DFT results

According to r2SCAN+SOC, U4CoPt3Sn2 (Amm2) (remark: doubtful: it includes the strain energy of another functional's geometry) has an energy of mixing from U2Co2Sn and U2Pt2Sn in the P4/mbm structure of 11.66 meV/atom.